crystal & symmetry & system & theory & remark & result \\
\hline
Ga5AlP6 & Pmm2 & N substituting for P (site 1 of 4), 1 in 12 & SOGGA11 & - & substitutional energy 0.47 eV \\
Sn$_{2}$SSe$_{3}$ & #31 & sheet, 2 layers & PBEsol+D3 & doubtful & ionization potential (IP) 5.96 eV \\
MgIn$_{2}$HfO$_{6}$ & #146 & neutral vacant In site (site 1 of 2), 40-atom cell & PBEsol & - & total magnetization of the cell 3 μB; maximum site-projected spin moment 0.504 μB \\
KO2Cl & Cmcm & P substituting for O, 12.5% P & PBEsol & - & calculated gap between the highest occupied and lowest unoccupied levels 0.591 eV \\
NiAg$_{7}$Al$_{8}$ & #221 & - & PBEsol & - & volume per atom 15.5 Å³ per atom \\
ZrCo$_{5}$NiSi$_{6}$ & #35 & - & LDA & doubtful: the smearing may have much effect on the result & maximum site-projected spin moment 0.000 μB \\
TiTa2VSi8 & C2 & neutral Ta vacancy, 36-atom cell, from the pure elements & MS0 & doubtful: it includes the strain energy of another functional's geometry & E$_{form}$ 0.66 eV \\
Ag$_{5}$Cu$_{3}$(100) surface & #12 & 9.0 Å film & PBEsol & - & density of electronic states g(E) within roughly 0.2 eV on either side of the Fermi level 0.308 states/eV per atom \\
Sb$_{2}$OS$_{2}$(110) surface & #36 & 14.8 Å film & vdW-DF-cx & - & conduction band minimum below the vacuum level 4.00 eV \\
LaYAgCu & #99 & - & PBEsol & - & volume per atom 23.0 Å³ per atom \\
UPS & #129 & As on the S site, 1 in 8 & PBEsol & - & substitutional energy 1.69 eV \\
rock-salt PbPo(001) surface & - & 9.9 Å film & HSE12s & - & conduction band minimum below the vacuum level 3.90 eV \\
PtCu3 & Pm-3m & Pb substituting for Pt, 1 in 8 & HSE06 & - & substitutional energy 0.89 eV \\
YScAg$_{4}$(101) surface & #123 & 10.0 Å film & r²SCAN+rVV10 & - & density of electronic states g(E) within roughly 0.2 eV on either side of the Fermi level 0.507 states/eV per atom \\
NaAlSn2O6 & R3 & - & LDA & - & average electron effective mass 0.29 m₀ \\
WRhPtNi(100) surface & #119 & 7.6 Å film & PBEsol & - & density of electronic states g(E) within roughly 0.2 eV on either side of the Fermi level 1.101 states/eV per atom \\
V$_{2}$W$_{7}$(10-10) surface & #164 & 7.6 Å film & r²SCAN & - & calculated energy gap 0.00 eV \\
Sc6Al2CO & Fm-3m & Ga substituting for Al, 1 in 8 & PET-OMat-S (machine-learned potential) & - & substitutional energy -0.35 eV \\
PbO$_{2}$(001) surface & #12 & 8.4 Å film & r²SCAN & - & average nearest-neighbor distance ⟨d$_{NN}$⟩ 2.135 angstrom; slab thickness between the outermost nuclei 7.231 angstrom; closest atom–atom distance 2.094 angstrom \\
Ta$_{2}$MoMn & #123 & - & MACE-MPA-0 (machine-learned potential) & - & minimum optical phonon frequency ω$_{min}$ at the Γ point (imaginary modes negative) 102.4 cm^-1 \\
Nb$_{4}$VGa$_{3}$(101) surface & #140 & 4.4 Å film & r²SCAN & - & average nearest-neighbor distance ⟨d$_{NN}$⟩ 2.571 angstrom; slab thickness between the outermost nuclei 3.170 angstrom; closest atom–atom distance 1.968 angstrom \\
Sr$_{2}$Pd$_{2}$In$_{3}$ & #12 & - & PBEsol & - & formation energy from the elements -0.61 eV per atom \\
W$_{2}$V$_{2}$S$_{2}$Te$_{5}$Se & #8 & - & rev-vdW-DF2 & - & volume per atom 23.0 Å³ per atom \\
Zr$_{4}$TiN$_{5}$ & #87 & - & r²SCAN & - & lattice constant a 7.154 angstrom; unit cell dimension c 4.537 angstrom; mass per unit volume 6.905 g/cm^3; average nearest-neighbor distance ⟨d$_{NN}$⟩ 2.235 angstrom; closest atom–atom distance 2.221 angstrom \\
ScZrZn$_{2}$(010) surface & #63 & 4.7 Å film & r²SCAN & - & calculated energy gap 0.00 eV \\
Ca2Rh3Pt & R-3m & Ni substituting for Rh, 1 in 12 & optB88-vdW & doubtful: it includes the strain energy of another functional's geometry & substitutional energy 0.18 eV \\
TiRhPtZn & #119 & - & r²SCAN & - & density of electronic states g(E) within roughly 0.4 eV on either side of the Fermi level 0.341 states/eV per atom \\
Ta2WAl & P4/mmm & (110) surface, 9.4 Å film & HSE06 & doubtful: it includes the strain energy of another functional's geometry & E$_{surf}$ 2.45 J/m² \\
Pb$_{5}$SnS$_{6}$ & #12 & - & r²SCAN & - & lattice constant a 7.287 angstrom; unit cell dimension b 12.62 angstrom; unit cell dimension c 7.286 angstrom \\
SrSnO$_{3}$ & #74 & Hf on the Sr site, 1 in 8 & PET-OMAD-S (machine-learned potential) & - & substitutional energy 1.43 eV \\
CsIF$_{6}$(11-20) surface & #148 & 12.2 Å film & PBEsol & - & E$_{surf}$ 0.05 J/m² \\
Au$_{4}$Ag$_{4}$Sn & #139 & neutral vacant Au site, 27-atom cell, from the pure elements & WC & doubtful: it includes the strain energy of another functional's geometry & E$_{form}$ 1.04 eV \\